Crystal & Symmetry & Method & Result \\
\hline
TiW & Cmmm, #65 & r2SCAN & 3d orbital population per Ti atom (occupied states) 2.9; DOS-weighted average of E − EF over occupied Ti 3d states -1.46 eV; 5d orbital population per W atom (occupied states) 5.1; DOS-weighted average of E − EF over occupied W 5d states -2.05 eV \\
La4CO3 & P2/c & r2SCAN & 5d orbital population per La atom (occupied states) 1.6; DOS-weighted average of E − EF over occupied La 5d states -2.95 eV; 4f orbital population per La atom (occupied states) 0.2; DOS-weighted average of E − EF over occupied La 4f states -2.79 eV; 2p orbital population per C atom (occupied states) 3.1; DOS-weighted average of E − EF over occupied C 2p states -1.65 eV \\
Au2P3 & C2/m & r2SCAN & 5d orbital population per Au atom (occupied states) 9.6; DOS-weighted average of E − EF over occupied Au 5d states -4.47 eV; 3p orbital population per P atom (occupied states) 3.5; DOS-weighted average of E − EF over occupied P 3p states -5.05 eV \\
Na₃MnSb₂Se₆ & C2/m, #12 & r2SCAN & 3d orbital population per Mn atom (occupied states) 5.3; DOS-weighted average of E − EF over occupied Mn 3d states -2.85 eV; 5s orbital population per Sb atom (occupied states) 1.9; DOS-weighted average of E − EF over occupied Sb 5s states -8.45 eV; 5p orbital population per Sb atom (occupied states) 2.4; 4p orbital population per Se atom (occupied states) 4.8 \\
CsCuBeS₂ & Cmme, #67 & r2SCAN & 5p orbital population per Cs atom (occupied states) 6.0; DOS-weighted average of E − E_VBM over occupied Cs 5p states -9.12 eV; 3d orbital population per Cu atom (occupied states) 9.7; DOS-weighted average of E − E_VBM over occupied Cu 3d states -1.89 eV; 3p orbital population per S atom (occupied states) 4.9; DOS-weighted average of E − E_VBM over occupied S 3p states -3.27 eV \\
C₂₀H₁₂AgN₃O₃ & P1̄, #2 & r2SCAN+rVV10 & 4d orbital population per Ag atom (occupied states) 9.9; DOS-weighted average of E − E_VBM over occupied Ag 4d states -1.59 eV; 2p orbital population per C atom (occupied states) 2.8; DOS-weighted average of E − E_VBM over occupied C 2p states -5.07 eV; 2p orbital population per O atom (occupied states) 4.5; DOS-weighted average of E − E_VBM over occupied O 2p states -3.32 eV \\
La12Ni2Ir5 & C2/m & r2SCAN & 5d orbital population per Ir atom (occupied states) 8.0; DOS-weighted average of E − EF over occupied Ir 5d states -2.67 eV \\
AuSb₂As & R3̄m, #166 & r2SCAN & 5d orbital population per Au atom (occupied states) 9.6; DOS-weighted average of E − EF over occupied Au 5d states -5.03 eV; 5s orbital population per Sb atom (occupied states) 1.8; DOS-weighted average of E − EF over occupied Sb 5s states -9.20 eV; 5p orbital population per Sb atom (occupied states) 3.2; DOS-weighted average of E − EF over occupied Sb 5p states -3.52 eV \\